Calculated properties

bare Ir(111), C atom (in C5H4; bonded to 2 C, and to 2 Ir of the surface) of the adsorbed product of the step C5H5* → C5H4* + H* (earlier: Cp is adsorbed alone), coverage 0.98 per nm² by r²SCAN+rVV10 (remark: the product may have lower forms) => lower end of the C–C bond-length range 1.48 angstrom, longest C–C bond 1.49 angstrom, shortest C–Ir bond length to the surface 2.07 angstrom, C-Ir bond length to surface (max) 2.37 angstrom, height relative to the topmost heavy atom of the surface before adsorption 1.7 angstrom
bare Co(0001) surface, C atom (bonded to 3 C and Pt) of intact adsorbed Pt(MeCp)Me3, coverage 1.19 per nm² by r²SCAN+rVV10 (remark: at best metastable, as a reacted form is lower) => lower end of the C–C bond-length range 1.41 angstrom, longest C–C bond 1.49 angstrom, length of the C–Pt bond 2.33 angstrom, height relative to the topmost heavy atom of the surface before adsorption 3.0 angstrom